{"compound": "cleavage of AlCl₃* into AlCl₂* and Cl* on NiAl(110) with Al/Ni termination and 3.0 preadsorbed EtCp per nm²", "system": "in-plane cell area 1.64 nm²", "method": "rev-vdW-DF2", "Al-Cl distance in the transition state (breaking bond) [Å]": 2.96, "magnitude of the transition state's imaginary frequency (rigid slab) [cm-1]": 60, "net Bader charge on the adsorbate in the transition state [e]": -0.40, "zero-point correction to the forward barrier [eV]": -0.02}
{"compound": "Cl loss from adsorbed AlCl₃ to give AlCl₂* and Cl* on Al/Co-terminated CoAl(110) with 14.3 atoms/nm² of predeposited Al", "system": "in-plane cell area 0.91 nm²", "method": "rev-vdW-DF2", "Al-Cl distance in the transition state (breaking bond) [Å]": 2.92, "magnitude of the transition state's imaginary frequency (rigid slab) [cm-1]": 123, "net Bader charge on the adsorbate in the transition state [e]": -1.52, "zero-point correction to the forward barrier [eV]": -0.01}